{"formula": "BaCa2Sb2", "sg": "Cmc21", "xc": "PBEsol", "volume [Å³/atom]": 35.1}
{"formula": "hexagonal close-packed Zn", "case": "+1.5% biaxial strain in the (11-20) plane", "xc": "PBEsol", "lowest optical phonon at the zone centre (negative if imaginary) [cm⁻¹]": 69.98}
{"formula": "ordered Hg0.5Zn0.5S", "sg": "Cm", "case": "-3% uniaxial strain along [010]", "xc": "r2SCAN", "hole mass (harmonic mean over directions) [m_e]": 0.316, "energy relative to the unstrained cell [meV/atom]": 4.063, "uniaxial stress, positive in tension [GPa]": -1.915}
{"formula": "CrSiTe3", "case": "two-dimensional structure", "xc": "HSE06", "net magnetic moment [μB/atom]": 0.60}